Q: What does DFT-r2SCAN give for barium nickel palladium nitride (Ba₂NiPdN) (P4/mmm, tetragonal)?
A: The colour CIELAB (L*) is 73, the colour CIELAB (a*) is 1, the colour CIELAB (b*) is -1 and the colour CIELAB (C*) is 1.

Q: What does r²SCAN shifted to the HSE06 gap give for strontium silver aluminum fluoride (SrAgAlF₆) (P3̄1c, trigonal)?
A: The refractive index at long wavelengths is 1.48, the electronic permittivity is 2.20, the refractive index at 589 nm is 1.49, the birefringence at long wavelengths is 0.014, the birefringence at 589 nm is 0.014 and the Abbe number is 84.

Q: What does DFT-r2SCAN give for the Ag-Au-Ga compound Ag₄AuGa₄ (I4/mmm, tetragonal)?
A: The mean Bader basin volume (Ag) is 17.2 Å³, the mean Bader basin volume (Au) is 20.4 Å³ and the mean Bader basin volume (Ga) is 16.1 Å³.

Task: estimate the r²SCAN+U result for copper chromium fluoride (CuCrF₅) (C2/m, monoclinic).
Answer: mean electron mass 3.50 electron masses

Task: estimate the DFT-r2SCAN result for lanthanum palladium platinum antimonide (La₂Pd₂Pt₆Sb) (Amm2, orthorhombic).
Answer: bulk modulus 143 GPa

Q: What does r²SCAN+rVV10 give for the Sr-Mg-Zn-Bi compound Sr₂MgZnBi₄ (I4̄m2, tetragonal)?
A: The states at the Fermi level per eV per atom of its element (Sr 4d) is 0.25, the states at the Fermi level per eV per atom of its element (Zn 3d) is 0.001, the states at the Fermi level per eV per atom of its element (Bi 6s) is 0.007 and the states at the Fermi level per eV per atom of its element (Bi 6p) is 0.21.

Q: What does DFT-r2SCAN give for Sc3Sn (I4/mmm)?
A: The unscreened plasma energy of free electrons is 2.60 eV, the least unscreened plasma energy over polarisations is 2.47 eV, the lowest plasmon is 14.03 eV, the sunlight absorbed by an opaque piece is 48 %, the daylight through a 10 nm film is 25 % and the width of hyperbolic range is 0.00 eV.

Task: estimate the DFT-r2SCAN result for the Hf-Zr-Rh-Zn compound HfZrRhZn (P4mm, tetragonal).
Answer: quadrupole coupling size (Zr) 5.21 MHz, highest NQR line (Zr) 1.56 MHz, field gradient Vzz (Rh) -5.81 ×10²¹ V/m², field gradient's asymmetry (Rh) 0.00, field gradient Vzz (Zn) 1.37 ×10²¹ V/m² and field gradient's asymmetry (Zn) 0.00

Task: estimate the DFT-r2SCAN result for the 193Ir Mössbauer effect in Sc-Ru-Ir compound Sc₃RuIr₂ (P3̄m1, trigonal).
Answer: mean isomer shift against Ir metal 1.25 mm/s

Q: What does r²SCAN+U give for BaCo3(CO3)4 (R3)?
A: The distance to the next valence band of its spin is 0.00 eV.

Task: estimate the DFT-r2SCAN result for Sr3YMg4 (P4/mmm).
Answer: states at the Fermi level 0.83 per eV per atom

Q: What does DFT-r2SCAN give for BaLaCuS3 (Pnma)?
A: The nearest neighbours (Cu–S) is 2.33 Å, the nearest neighbours (La–S) is 2.84 Å and the nearest neighbours (Ba–S) is 3.13 Å.

Q: What does DFT-r2SCAN give for magnesium indium fluoride (MgInF₆) (Fm3̄m, cubic)?
A: The states at the Fermi level is 0.80 per eV per atom.

Q: What does DFT-r2SCAN give for lithium tantalum oxide (LiTaO₃) (P1̄, triclinic)?
A: The elastic constant (C45) is 1.6 GPa, the elastic constant (C46) is 4.1 GPa and the elastic constant (C56) is 1.3 GPa.

Task: estimate the DFT-r2SCAN result for scandium rhodium silicide (Sc₂RhSi₃) (P6₃/mmc, hexagonal).
Answer: interband ε2 (3 eV) 16 and interband ε2 (5 eV) 11

Task: estimate the r²SCAN+rVV10 result for Ba(C2H2O4)(C2O4)·2H2O (C2/c).
Answer: electron density of states mass 16 m_e, effective density of conduction states at 300 K 1.6e+21 per cm³, distance to the next conduction band 0.00 eV, hole mass 16 m_e, hole density of states mass 15 m_e and effective density of valence states at 300 K 1.5e+21 per cm³

Task: estimate the DFT-r2SCAN result for the Ca-Rh-Al compound CaRhAl (Pnma, orthorhombic).
Answer: nearest neighbours (Rh–Al) 2.53 Å and nearest neighbours (Ca–Rh) 2.95 Å

Q: What does DFT-r2SCAN give for Ti₂CN (R3̄m, rhombohedral)?
A: The mean Bader charge (Ti) is 1.83 e, the mean Bader charge (C) is -1.90 e and the mean Bader charge (N) is -1.77 e.

Q: What does r²SCAN shifted to the HSE06 gap+SOC give for yttrium telluride (Y₂Te₃) (R3̄, rhombohedral)?
A: The calculated onset above band gap is 0.38 eV, the onset of direct absorption at 10 per μm is 2.19 eV, the direct absorption at 589 nm is 6.0 per μm and the efficiency of an ideal solar cell 0.5 μm thick by direct absorption is 21.2 %.

Q: What does r²SCAN+rVV10 give for La6AsTe3S2 (C2/m)?
A: The quadrupole coupling size (S) is 0.196 MHz and the highest NQR line (S) is 0.100 MHz.

Q: What does DFT-r2SCAN give for the 193Ir Mössbauer effect in magnesium iridium silicide (Mg₂Ir₃Si) (Cmmm, orthorhombic)?
A: The mean isomer shift against Ir metal is -0.45 mm/s.

Task: estimate the r²SCAN+U result for Cs2V5O13 (I4mm).
Answer: bulk over shear modulus 1.11, longitudinal sound speed 3.50 km/s, transverse sound speed 2.24 km/s, mean sound speed 2.46 km/s, Debye temperature 280 K and minimum lattice thermal conductivity 0.65 W/(m K)

Q: What does r²SCAN+U+rVV10 give for calcium manganese indium chloride (CaMnIn₂Cl₆) (R3̄, rhombohedral)?
A: The electron mass (in the ab plane) is 1.0 m_e and the electron mass (along c) is 0.47 m_e.

Q: What does DFT-r2SCAN give for Cu₂GeS₃ (Imm2, orthorhombic)?
A: The colour CIELAB (L*) is 59, the colour CIELAB (a*) is 3, the colour CIELAB (b*) is -1 and the colour CIELAB (C*) is 3.